Simulation summary

r²SCAN with HSE06 band edges run on ferroelectric NbLiO3 (space group R3c), substitutional P on the O site (remark: an unsure finite-size correction; the host's gap is unsure; this method missed its lab check) finished: (5+/3+) charge transition level above the VBM = 3.02 eV, (5+/3+) charge transition level below the CBM = 2.01 eV